MnLaSbO₆ (P312), (0001) in-plane biaxial strain of +1% | PBEsol+U | largest atomic spin magnetic moment: 3.057 μB
PtCoBr₆ (C2/m), spins antiparallel between neighbouring (110) planes | TASK | largest atomic spin magnetic moment: 2.636 μB